DFT results

r2SCAN+rVV10 gives the reaction O-VCl3* + NH3 → O-VCl2(NH2)* + HCl (co-reactant's ligand exchange; following O-H* + VCl4 → O-VCl3* + HCl; the grafted V is bonded to one O and one OH of the surface) on α-cristobalite SiO2(101) with 4.9 single silanols per nm² (1.63 nm² cell) a d(V-N) of the new bond, product of 1.80 Å and a d(H-O) of the new bond, product of 0.97 Å.